Simulation summary

* amorphous InGaZnO4 of low density (5.53 g/cm³), O atom (bonded to 2 In and 1 Zn; to 3 In and 1 Zn without the defect; 2.68 Å from the defect) at an O vacancy (charge 0; the missing O was bonded to 4 In; nearest metals In at 2.0 Å, In at 2.1 Å, In at 2.5 Å, In at 2.5 Å and Ga at 3.5 Å): r2SCAN meta-GGA (remark: not checked against measurements; a learned potential made the glass; with the core hole its sign may differ) O 1s binding energy shift in the initial-state approximation, relative to the O mean in the pristine film -0.07 eV, O 1s binding energy shift without final-state effects, relative to the same atom in the absence of the defect 0.29 eV